Simulation summary

Crystal, System, Functional, Remark, Result
Si(100)-(2×1) surface with every surface dimer terminated by one H per atom, "etch step (*Si)SiF3 + HF(g) → *SiH + SiF4(g) (HF breaking the last Si-Si back bond; once the site has reacted with 2 HF), 1.18 nm² supercell", transition-state theory on ωB97M-V//r2SCAN+rVV10 with a CCSD(T) cluster correction, r2SCAN+rVV10 missed its lab check on barriers, log10 of the reaction rate per free site (s⁻¹) from the gas at 1 Torr and 25 °C -22.8; log10 of the reaction rate per free site (s⁻¹) from the gas at 1 Torr and 250 °C -12.0; log10 of the reaction rate per free site (s⁻¹) from the gas at 1 Torr and 600 °C -6.1; log10 of the rate constant (s⁻¹) from the adsorbed state at 25 °C -16.9; log10 of the rate constant (s⁻¹) from the adsorbed state at 250 °C -4.7
otherwise H-covered Si(001)-2×1, "reaction SnH4(g) → SnH3* + H* (dissociative adsorption; SnH3 goes to the Ge atom and H to the Si atom) at the two atoms of one dimer (bare Si and bare Ge), 2.36 nm² cell", transition-state theory on RPBE//r2SCAN+rVV10, r2SCAN+rVV10 missed its lab check on barriers, log10 of the reaction rate per free site in s⁻¹ from the gas at 1 Torr and 600 °C 2.2; log10 of the reaction rate per free site in s⁻¹ from the gas at 1 Torr and 800 °C 2.3; log10 of the reaction rate per free site in s⁻¹ from the gas at 1 Torr and 1000 °C 2.3
α-cristobalite SiO2(101) slab terminated by 4.9 single Si–OH groups per nm² of surface, "etch step (*O)3SiF + HCOOH(g) → (*O)2SiF(OCHO) + *OH (HCOOH breaking the Si-O back bond), cell area 1.63 nm²", transition-state theory on HSE06-D3(BJ)//r2SCAN+rVV10, r2SCAN+rVV10 missed its lab check on barriers, log10 of the reaction rate per free site in s⁻¹ from the gas phase at 1 Torr and 25 °C -12.8; log10 of the reaction rate per free site in s⁻¹ from the gas phase at 1 Torr and 250 °C -6.8; log10 of the reaction rate per free site in s⁻¹ from the gas phase at 1 Torr and 600 °C -3.4; log10 of the rate constant in s⁻¹ for reaction from the adsorbed state at 25 °C -12.2; log10 of the rate constant in s⁻¹ for reaction from the adsorbed state at 250 °C -1.6; log10 of the rate constant in s⁻¹ for reaction from the adsorbed state at 600 °C 4.0